With rev-vdW-DF2, we obtain for trigonal PdTeSe (space group P3m1) a density of states N(E) averaged over approximately EF ± 0.2 eV of 0.452 states/eV per atom and a mean magnitude of the group velocity on the Fermi surface of 5.871 10⁵ m/s.
When WSi2 (I4/mmm) is measured, the work function is 4.7 eV (300 K). Calculations on the (001) surface of tetragonal WSi2 (space group I4/mmm) (15.7 Å film) with DFT-PBEsol yield a WF of 4.52 eV.
Calculations on monoclinic palladium nickel iridium silicide Pd2NiIr5Si8 (space group Cm) with DFT-PBEsol yield a density of states N(E) averaged over approximately EF ± 0.4 eV of 0.174 states/eV per atom and an alloy formation enthalpy from the Pm parent compounds PdNi3Si4 and PdIr3Si4 of -21.26 meV atom⁻¹.
With DFT-PBEsol, we obtain for a (11-20)-oriented rhombohedral scandium gallium nitride ScGaN2 surface (space group R-3m) (6.2 Å slab) a calculated band gap of 1.08 eV.